{"compound": "reaction Ir(Me-amd)(CO)2* + O* → Ir(CH3NC(CH3)NCH2)(CO)2* + OH* on Ir(111) precovered with 7.4 O per nm²", "system": "1.61 nm² cell, Me-amd: N,N'-dimethylacetamidinate", "method": "rev-vdW-DF2", "remark": "this method missed its lab check on clean surfaces' barriers; the clean surface's cell may differ in width", "TS energy shift, covered minus clean surface, gas-referenced [eV]": 1.53}
{"compound": "CH3CH2I* → CH3CHI* + H* on Mo(110) precovered with 2.7 CH2CHCH2/nm²", "system": "1.12 nm² cell", "method": "r2SCAN+rVV10//rev-vdW-DF2", "remark": "the same calculation in rev-vdW-DF2 missed its lab check on clean surfaces' barriers; the barrier may be too high, as the path starts above the reactants' lowest state; the clean surface's value is doubtful; a reactant or product has no intact minimum; further bonds break past the saddle", "TS energy shift, covered minus clean surface, gas-referenced [eV]": 0.92}
{"compound": "reaction Pt(CH3)2(CO)2* → Pt(CH3)2(CO)* + CO* on Si-terminated PtSi(011) (axes b < a < c) precovered with 17.7 Pt per nm²", "system": "1.58 nm² cell", "method": "r2SCAN+rVV10//rev-vdW-DF2", "remark": "the same calculation in rev-vdW-DF2 missed its lab check on clean surfaces' barriers; the clean surface's value is doubtful", "TS energy shift, covered minus clean surface, gas-referenced [eV]": -1.44}
{"compound": "reaction Rh(hfac)(CO)2* → Rh(CO)2* + hfac* on Rh(111) precovered with 2.5 I per nm²", "system": "1.57 nm² cell, hfac: hexafluoroacetylacetonate", "method": "RPBE//rev-vdW-DF2", "remark": "the barrier may be too high, as the path starts above the reactants' lowest state; the clean surface's cell may differ in width", "TS energy shift, covered minus clean surface, gas-referenced [eV]": 0.41}
{"compound": "reaction Sc(MeCp)3* → Sc(cyclo[C(CH2)CHCHCHCH])(MeCp)2* + H* on Al/Sc-terminated Al3Sc(111) precovered with 10.3 Sc per nm²", "system": "2.03 nm² cell", "method": "rev-vdW-DF2", "remark": "this method missed its lab check on clean surfaces' barriers; the surface itself rearranges; only an estimate, as no saddle converged; a reactant or product has no intact minimum; it binds differently on the clean surface", "TS energy shift, covered minus clean surface, gas-referenced [eV]": -3.25}
{"compound": "HCOOH* → COOH* + H* on Ru(10-15) precovered with 8.9 CO/nm²", "system": "1.35 nm² cell", "method": "RPBE//rev-vdW-DF2", "remark": "the barrier may be too high, as the path starts above the reactants' lowest state; the layer rearranges into a higher form than its reference, and a lower one may exist; the search may have missed a lower arrangement of the layer; the clean surface's value is doubtful", "TS energy shift, covered minus clean surface, gas-referenced [eV]": 1.37}
{"compound": "reaction Ni(dmap)2* → Ni(CH3N(CH3)CH2C(CH3)O)(dmap)* + H* on Ni/Si-terminated NiSi(111) precovered with 2.6 N(CH3)2 per nm²", "system": "1.54 nm² cell, dmap: 1-dimethylamino-2-propoxide", "method": "optB88-vdW//rev-vdW-DF2", "remark": "the same calculation in rev-vdW-DF2 missed its lab check on clean surfaces' barriers; the layer rearranges into a higher form than its reference, and a lower one may exist; a lower path, on which other bonds change too, may exist; the clean surface was searched harder than the layer", "TS energy shift, covered minus clean surface, gas-referenced [eV]": 2.15}
{"compound": "reaction Ti(N(CH3)2)2Cl2* → Ti(N(CH3)2)2Cl* + Cl* on Si-terminated C54-TiSi2(111) precovered with 8.8 Cl per nm²", "system": "1.36 nm² cell", "method": "r2SCAN+rVV10//rev-vdW-DF2", "remark": "the same calculation in rev-vdW-DF2 missed its lab check on clean surfaces' barriers; the barrier may be too high, as the path starts above the reactants' lowest state; the saddle has no imaginary mode on a rigid slab; the surface itself rearranges; counts from the reactant's rearranged layer; the top may be too high, as its layer is in a higher form than the reactant's; the search may have missed a lower arrangement of the layer; may include a further rebuilding of the surface; it binds differently on the clean surface", "TS energy shift, covered minus clean surface, gas-referenced [eV]": 2.40}
{"compound": "formation of SiH3SiHSiH3* and H* from Si3H8* on the Co/Si-terminated CoSi(100) slab at an initial coverage of 13.7 Si* per nm²", "system": "1.17 nm² cell", "method": "r2SCAN+rVV10//rev-vdW-DF2", "remark": "the same calculation in rev-vdW-DF2 missed its lab check on clean surfaces' barriers; the slab's lower magnetic state isn't used; it binds differently on the clean surface; the clean surface's value is doubtful", "TS energy shift, covered minus clean surface, gas-referenced [eV]": 3.59}
{"compound": "the reaction RhCl3* → RhCl2* + Cl* on Al/Rh-terminated RhAl(110) precovered with 11.9 H per nm²", "system": "1.01 nm² cell", "method": "RPBE//rev-vdW-DF2", "TS energy shift, covered minus clean surface, gas-referenced [eV]": 0.41}
{"compound": "IrF6* → IrF5* + F* elementary reaction on Si-terminated IrSi ((011) facet, axes b < a < c) with an I precoverage of 7.6 per nm²", "system": "1.57 nm² cell", "method": "optB88-vdW//rev-vdW-DF2", "remark": "the same calculation in rev-vdW-DF2 missed its lab check on clean surfaces' barriers; the layer rearranges into a higher form than its reference, and a lower one may exist; the clean surface's value is doubtful", "TS energy shift, covered minus clean surface, gas-referenced [eV]": 2.19}
{"compound": "the reaction AlCl3* → AlCl2* + Cl* on Al/Ni-terminated NiAl(110) precovered with 3.0 Me-amd per nm²", "system": "1.64 nm² cell, Me-amd: N,N'-dimethylacetamidinate", "method": "rev-vdW-DF2", "remark": "this method missed its lab check on clean surfaces' barriers; the clean surface's cell may differ in width", "TS energy shift, covered minus clean surface, gas-referenced [eV]": 0.60}
{"compound": "the reaction SiH3N(CH3)2* → N(CH3)2* + SiH3* on Si-terminated Mo3Si(110) precovered with 7.4 Br per nm²", "system": "1.35 nm² cell", "method": "rev-vdW-DF2", "remark": "this method missed its lab check on clean surfaces' barriers; it binds differently on the clean surface", "TS energy shift, covered minus clean surface, gas-referenced [eV]": 3.50}
{"compound": "reaction SiH3N(CH3)2* → N(CH3)2* + SiH3* on Si-terminated CoSi2(111) precovered with 3.4 acac per nm²", "system": "1.49 nm² cell, acac: acetylacetonate", "method": "rev-vdW-DF2", "remark": "this method missed its lab check on clean surfaces' barriers; the layer has a lower arrangement that the search missed; the surface itself rearranges; counts from the reactant's rearranged layer; the top may be too high, as its layer is in a higher form than the reactant's; it binds differently on the clean surface; the clean surface's cell may differ in width; the clean surface's value is doubtful", "TS energy shift, covered minus clean surface, gas-referenced [eV]": 1.58}
{"compound": "decomposition of adsorbed CH3 to adsorbed CH2 and adsorbed H on silicon-terminated NiSi2(111) with 15.6 preadsorbed silicon atoms per square nanometer", "system": "1.15 nm² cell", "method": "r2SCAN+rVV10//rev-vdW-DF2", "remark": "the same calculation in rev-vdW-DF2 missed its lab check on clean surfaces' barriers; the barrier may be too high, as the path starts above the reactants' lowest state; the surface itself rearranges", "TS energy shift, covered minus clean surface, gas-referenced [eV]": 0.43}
{"compound": "the reaction H2* + Cl* → HCl* + H* on Si-terminated tetragonal WSi2(112) precovered with 8.0 Cl per nm²", "system": "1.24 nm² cell", "method": "optB88-vdW//rev-vdW-DF2", "remark": "the same calculation in rev-vdW-DF2 missed its lab check on clean surfaces' barriers; the layer has a lower arrangement that the search missed; the barrier may be too high, as the path starts above the reactants' lowest state; the surface itself rearranges; may include a further rebuilding of the surface; DFT didn't follow the whole path", "TS energy shift, covered minus clean surface, gas-referenced [eV]": 1.14}